First-principles data

Compound; System; Theory; Remark; Result
CH3CH2CH adsorbate on Ir(111); -; RPBE//rev-vdW-DF2; the same calculation in rev-vdW-DF2 missed its lab check; formation energy (against CH4(g) and H2(g)) 2.74 eV
CH3CHCHC adsorbed on Co(0001); -; rev-vdW-DF2; this method missed its lab check; formation energy (against CH4(g) and H2(g)) 3.51 eV
Cl interstitial in amorphous In-Ga-Zn-O (In:Ga:Zn = 1:2:1); site optimized at q = -1 to chloride, Cl bound to Ga, Zn and Zn neighbors at 2.32, 2.70 and 2.79 Å respectively, ε_F at the CBM, Cl chemical potential from ½Cl2; HISS; "a learned potential made the glass; not checked against measurements; one site in one model"; formation energy (charge -1) -1.07 eV
COH adsorbed on Si-terminated NbSi2(10-12); -; rev-vdW-DF2; this method missed its lab check; formation energy (against CH4(g), H2O(g) and H2(g)) 1.82 eV
NH2 on CO/Mo(110) at a precoverage of 12.5 CO/nm²; 1.12 nm² of surface per periodic cell; RPBE//rev-vdW-DF2; the same calculation in rev-vdW-DF2 missed its lab check on clean surfaces; "formation energy (against NH3(g) and H2(g)) 0.62 eV; change in adsorption energy from the clean surface (positive if weaker) 1.36 eV"
OSiO on Si-terminated C54-TiSi2(111); -; rev-vdW-DF2; this method missed its lab check; formation energy (against H2O(g), SiH4(g) and H2(g)) -2.21 eV
Ru(10-15) with adsorbed cyclo-C(CHC)CH(O)CHCHCHCH; -; r²SCAN+rVV10//rev-vdW-DF2; the same calculation in rev-vdW-DF2 missed its lab check; formation energy (against CH4(g), H2O(g) and H2(g)) 7.03 eV
F_i in a-In-Ga-O (In:Ga = 1:5); site occupied as fluoride at defect charge -1, F shared by two Ga cations 1.93 and 1.99 Å away, electron chemical potential at the CBM, ½F2 reference state; HISS; "a learned potential made the glass; not checked against measurements; one site in one model"; formation energy (charge -1) -4.11 eV
self-trapped holes (peroxide, charge state +2) in amorphous In-Ga-O (In:Ga = 1:1); on atoms within a few Å of an O site at the top of the valence band, originally bonded to In at 2.00 Å, In at 2.04 Å, Fermi level at the conduction band minimum, against the perfect film; HSE06 (relaxed in HSE06); "a learned potential made the glass; not checked against measurements, and a related check on crystals missed; one site in one model; includes a lasting rearrangement of the glass"; formation energy (charge +2) 3.08 eV
molecular O2 interstitial defect in a-In2O3; at a site beside a void where it rests at charge 0 as a triplet O2 molecule, with O bonded to In at 2.62 Å, In at 2.64 Å, and O bonded to no metal, Fermi level at the conduction band minimum, against O2 gas; HSE06; "a learned potential made the glass; not checked against measurements, and a related check on crystals missed; without dispersion; one site in one model"; "formation energy (charge 0) 1.43 eV; formation energy (charge -1) 1.00 eV; formation energy (charge -2) 1.03 eV"
O interstitial in amorphous In-Ga-Zn-O (In:Ga:Zn = 1:3:6); at a site where it rests at charge 0 as a peroxide ion, with O bonded to Ga at 1.92 Å, Zn at 2.13 Å, Zn at 2.19 Å, and O bonded to Zn at 2.08 Å, Ga at 2.08 Å, Fermi level at the conduction band minimum, against ½O2; DD-PBE0; "a learned potential made the glass; not checked against measurements, and a related check on crystals missed; one site in one model"; formation energy (charge 0) 1.01 eV
CH2C adsorbed on Al/Rh-terminated RhAl(110); -; r²SCAN+rVV10//rev-vdW-DF2; the same calculation in rev-vdW-DF2 missed its lab check; formation energy (against CH4(g) and H2(g)) 2.91 eV